DFT results

Crystal & System & Theory & Remark & Result \\
\hline
amorphous In-Ga-Zn oxide (In:Ga:Zn = 1:1:2) & O atom (bonded to 2 Ga and 1 Zn at 1.85 to 1.93 Å), defect-free, quenched sample 6 & HSE06 on r²SCAN geometries & such values missed their lab check; a learned potential made the glass & ¹⁷O C_Q 5.90 MHz \\
amorphous InGaZnO$_4$ with a low mass density of 5.53 g cm⁻³ & O atom (bonded to 1 In, 1 Ga and 2 Zn; 2.92 Å from the defect) at an O vacancy holding one H (charge -1; as H on metal; the missing O was bonded to 3 In and 1 Zn; nearest metals In at 1.7 Å, Zn at 2.0 Å, In at 2.5 Å, In at 2.7 Å and In at 2.8 Å) & HSE06 on r²SCAN geometries & such values missed their lab check; a learned potential made the glass; it may ionize in a larger cell; metals trap two of the electrons, and in HSE06 such forms are almost never as stable as charge +1 & ¹⁷O C_Q -3.53 MHz \\
a-InGaZnO (In:Ga:Zn = 1:2:1) & O atom (bonded to 2 Ga and 1 Zn; 2.77 Å from the defect) (the higher in coupling of 2 such) at an O vacancy holding one H (charge -1; as H on metal; the missing O was bonded to 1 In, 1 Ga and 1 Zn; nearest metals Ga at 1.7 Å, In at 2.1 Å, Zn at 2.5 Å, Ga at 2.9 Å and Ga at 3.1 Å) & LAK on r²SCAN geometries & such values missed their lab check; a learned potential made the glass; it may ionize in a larger cell; metals trap two of the electrons, and in HSE06 such forms are almost never as stable as charge +1 & ¹⁷O C_Q 3.53 MHz \\
amorphous Ga-Zn oxide (Ga:Zn = 1:5) & O atom (bonded to 4 Zn at 1.84 to 2.08 Å), defect-free, quenched sample 2 & DFT-r2SCAN & such values missed their lab check; a learned potential made the glass & ¹⁷O C_Q 1.48 MHz; electric-field-gradient (EFG) asymmetry η 0.60 \\
a-InGaZnO (In:Ga:Zn = 4:1:1) & O atom (bonded to 2 In and 1 Ga; 2.91 Å from the defect) at an O vacancy (charge 0; the missing O was bonded to 4 In; nearest metals In at 1.6 Å, In at 2.0 Å, In at 2.2 Å, In at 2.6 Å and Ga at 3.7 Å) & DFT-r2SCAN & such values missed their lab check; a learned potential made the glass; it may ionize in a larger cell & ¹⁷O C_Q 5.07 MHz; electric-field-gradient (EFG) asymmetry η 0.03 \\
amorphous In-Zn oxide (In:Zn = 1:5) & O atom (bonded to 4 Zn; 3.40 Å from the defect) at an O vacancy (charge +2; the missing O was bonded to 4 Zn; nearest metals Zn at 2.1 Å, Zn at 2.5 Å, Zn at 2.6 Å, Zn at 2.7 Å and Zn at 3.7 Å) & DFT-r2SCAN & such values missed their lab check; a learned potential made the glass; includes a lasting rearrangement of the glass & ¹⁷O C_Q -2.59 MHz; electric-field-gradient (EFG) asymmetry η 0.35 \\
amorphous indium-gallium oxide (1:1 In:Ga) & O atom (bonded to 2 In and 1 Ga at 1.93 to 2.21 Å), defect-free, quenched sample 4 & DFT-r2SCAN & such values missed their lab check; a learned potential made the glass & ¹⁷O C_Q 6.15 MHz; electric-field-gradient (EFG) asymmetry η 0.49 \\
a-InGaZnO (In:Ga:Zn = 1:3:6) & O atom (bonded to 4 Zn; to 3 Zn without the defect; 3.47 Å from the defect) at interstitial H (charge +1; as a hydroxyl; nearest metals Zn at 2.5 Å, Zn at 2.5 Å, In at 2.7 Å, Ga at 2.9 Å and Zn at 3.0 Å) & HSE06 on r²SCAN geometries & such values missed their lab check; a learned potential made the glass; the structure isn't a minimum in HSE06 & ¹⁷O C_Q 2.34 MHz \\
amorphous indium-zinc oxide (1:1 In:Zn) & O atom (bonded to 2 In and 2 Zn; 3.20 Å from the defect) at an O vacancy holding one H (charge -1; as H on metal; the missing O was bonded to 3 In and 1 Zn; nearest metals In at 1.7 Å, In at 2.3 Å, In at 2.5 Å, In at 2.5 Å and Zn at 3.5 Å) & DFT-r2SCAN & such values missed their lab check; a learned potential made the glass; it may ionize in a larger cell; metals trap two of the electrons, and in HSE06 such forms are almost never as stable as charge +1; the sign means little, as η is near 1 & ¹⁷O C_Q -1.82 MHz; electric-field-gradient (EFG) asymmetry η 0.97 \\
a-InGaZnO (In:Ga:Zn = 2:3:1) & O atom (bonded to 2 Ga and 1 Zn; 2.94 Å from the defect) at interstitial H (charge -1; as a hydroxyl; nearest metals Ga at 2.3 Å, Ga at 2.4 Å, Ga at 2.5 Å, In at 2.5 Å and In at 2.8 Å) & HSE06 on r²SCAN geometries & such values missed their lab check; a learned potential made the glass; it may ionize in a larger cell; metals trap two of the electrons, and in HSE06 such forms are almost never as stable as charge +1 & ¹⁷O C_Q 4.40 MHz \\
a-InGaZnO (In:Ga:Zn = 2:1:1) & O atom (bonded to 2 In and 1 Ga; 3.40 Å from the defect) at an O vacancy (charge 0; the missing O was bonded to 2 In, 1 Ga and 1 Zn; nearest metals Zn at 1.4 Å, In at 2.3 Å, In at 2.4 Å, Ga at 2.4 Å and Zn at 3.5 Å) & LAK on r²SCAN geometries & such values missed their lab check; a learned potential made the glass; it may ionize in a larger cell & ¹⁷O C_Q 3.26 MHz \\
a-InGaZnO (In:Ga:Zn = 3:1:1) & O atom (bonded to 3 In and 1 Ga; 3.61 Å from the defect) at an O vacancy holding one H (charge -1; as H on metal; the missing O was bonded to 3 In; nearest metals In at 1.8 Å, In at 1.9 Å, In at 2.1 Å, Ga at 3.5 Å and In at 3.7 Å) & DFT-r2SCAN & such values missed their lab check; a learned potential made the glass; it may ionize in a larger cell; metals trap two of the electrons, and in HSE06 such forms are almost never as stable as charge +1 & ¹⁷O C_Q 1.94 MHz; electric-field-gradient (EFG) asymmetry η 0.62 \\
amorphous In-Ga-Zn oxide (In:Ga:Zn = 3:1:2) & O atom (bonded to 3 In and 1 Zn; 3.82 Å from the defect) at an O vacancy holding one H (charge +1; as H on metal; the missing O was bonded to 3 In and 1 Zn; nearest metals Zn at 1.8 Å, In at 2.1 Å, In at 2.5 Å, In at 2.6 Å and Zn at 3.6 Å) & LAK on r²SCAN geometries & such values missed their lab check; a learned potential made the glass & ¹⁷O C_Q 1.60 MHz \\
amorphous In-Ga-Zn oxide (In:Ga:Zn = 4:2:3) & O atom (bonded to 4 Zn; 3.87 Å from the defect) at interstitial H (charge -1; as a hydroxyl; nearest metals Zn at 2.4 Å, Ga at 2.5 Å, Zn at 3.0 Å, In at 3.2 Å and Ga at 3.3 Å) & HSE06 on r²SCAN geometries & such values missed their lab check; a learned potential made the glass; it may ionize in a larger cell; metals trap two of the electrons, and in HSE06 such forms are almost never as stable as charge +1; includes a lasting rearrangement of the glass & ¹⁷O C_Q 1.59 MHz \\
amorphous In-Ga-Zn oxide (In:Ga:Zn = 1:3:2) & O atom (bonded to 2 Ga and 1 Zn; to 1 Ga and 2 Zn without the defect; 2.62 Å from the defect) at an O vacancy holding one H (charge -1; as H on metal; the missing O was bonded to 1 In, 1 Ga and 1 Zn; nearest metals Zn at 1.5 Å, Ga at 1.6 Å, In at 2.4 Å, Ga at 3.1 Å and Zn at 3.3 Å) & DFT-r2SCAN & such values missed their lab check; a learned potential made the glass; the structure isn't a minimum in HSE06; metals trap two of the electrons, and in HSE06 such forms are almost never as stable as charge +1 & ¹⁷O C_Q 5.66 MHz; electric-field-gradient (EFG) asymmetry η 0.15 \\
amorphous indium-gallium oxide (3:1 In:Ga) & O atom (bonded to 2 In and 1 Ga at 1.80 to 2.34 Å), defect-free, quenched sample 3 & HSE06 on r²SCAN geometries & such values missed their lab check; a learned potential made the glass & ¹⁷O C_Q 6.18 MHz \\
a-InGaZnO (In:Ga:Zn = 1:1:4) & O atom (bonded to 4 Zn; 3.21 Å from the defect) at an O vacancy holding two H (charge 0; as two H on metals; the missing O was bonded to 1 Ga and 2 Zn; nearest metals Zn at 1.8 Å, Zn at 1.9 Å, Ga at 2.4 Å, Zn at 3.3 Å and Ga at 3.3 Å) & LAK on r²SCAN geometries & such values missed their lab check; a learned potential made the glass & ¹⁷O C_Q 3.61 MHz \\
amorphous In-Ga-Zn oxide (In:Ga:Zn = 1:4:1) & O atom (bonded to 2 Ga and 1 Zn; 3.46 Å from the defect) at an O vacancy holding two H (charge 0; as two H on metals; the missing O was bonded to 3 Ga; nearest metals Ga at 1.8 Å, Ga at 2.0 Å, Ga at 2.4 Å, Ga at 2.8 Å and Zn at 3.2 Å) & LAK on r²SCAN geometries & such values missed their lab check; a learned potential made the glass & ¹⁷O C_Q 4.64 MHz \\
a-InGaZnO (In:Ga:Zn = 5:1:3) & O atom (bonded to 2 In and 2 Zn; 3.83 Å from the defect) at interstitial H (charge +1; as a hydroxyl; nearest metals Zn at 2.3 Å, In at 2.6 Å, In at 2.7 Å, In at 2.8 Å and In at 2.9 Å) & HSE06 on r²SCAN geometries & such values missed their lab check; a learned potential made the glass & ¹⁷O C_Q 3.06 MHz \\
a-InGaZnO (In:Ga:Zn = 2:2:1) & O atom (bonded to 2 In and 2 Ga; 2.44 Å from the defect) at interstitial H (charge +1; as a hydroxyl; nearest metals Ga at 2.3 Å, Ga at 2.4 Å, Ga at 2.6 Å, Zn at 2.7 Å and In at 2.7 Å) & LAK on r²SCAN geometries & such values missed their lab check; a learned potential made the glass & ¹⁷O C_Q -2.62 MHz \\
a-InGaZnO (In:Ga:Zn = 3:2:1) & O atom (bonded to 2 In and 1 Zn at 2.06 to 2.09 Å), defect-free, quenched sample 1 & LAK on r²SCAN geometries & such values missed their lab check; a learned potential made the glass & ¹⁷O C_Q 2.89 MHz \\
non-crystalline Ga$_2$O$_3$ & O atom (bonded to 3 Ga at 1.84 to 1.96 Å), defect-free, quenched sample 4 & LAK on r²SCAN geometries & such values missed their lab check; a learned potential made the glass & ¹⁷O C_Q 5.43 MHz \\
amorphous indium-zinc oxide (1:3 In:Zn) & O atom (bonded to 2 In and 3 Zn at 2.06 to 2.23 Å), defect-free, quenched sample 2 & r²SCAN with semicore states & such values missed their lab check; a learned potential made the glass & ¹⁷O C_Q -1.48 MHz \\
a-InGaZnO (In:Ga:Zn = 2:1:2) & O atom (bonded to 2 In, 1 Ga and 1 Zn at 1.93 to 2.28 Å), defect-free, quenched sample 2 & r²SCAN with semicore states & such values missed their lab check; a learned potential made the glass; the sign means little, as η is near 1 & ¹⁷O C_Q -2.28 MHz \\
amorphous In2O3 & O atom (bonded to 4 In; 3.86 Å from the defect) at an O vacancy holding two H (charge 0; as two H on metals; the missing O was bonded to 4 In; nearest metals In at 1.8 Å, In at 2.4 Å, In at 2.5 Å, In at 3.1 Å and In at 3.7 Å) & HSE06 on r²SCAN geometries & such values missed their lab check; a learned potential made the glass & ¹⁷O C_Q -1.43 MHz \\
a-InGaZnO (In:Ga:Zn = 5:1:6) & O atom (bonded to 2 In and 2 Zn; 3.22 Å from the defect) at interstitial H (charge -1; as a hydroxyl; nearest metals Zn at 2.5 Å, In at 2.6 Å, In at 2.6 Å, Ga at 2.7 Å and Zn at 2.9 Å) & HSE06 on r²SCAN geometries & such values missed their lab check; a learned potential made the glass; it may ionize in a larger cell; metals trap two of the electrons, and in HSE06 such forms are almost never as stable as charge +1 & ¹⁷O C_Q -3.86 MHz \\
amorphous gallium-zinc oxide (1:1 Ga:Zn) & O atom (bonded to 2 Ga and 1 Zn; 3.62 Å from the defect) at an O vacancy (charge +2; the missing O was bonded to 2 Ga and 2 Zn; nearest metals Ga at 2.5 Å, Zn at 2.6 Å, Zn at 3.0 Å, Ga at 3.1 Å and Zn at 3.1 Å) & DFT-r2SCAN & such values missed their lab check; a learned potential made the glass & ¹⁷O C_Q 6.88 MHz; electric-field-gradient (EFG) asymmetry η 0.48 \\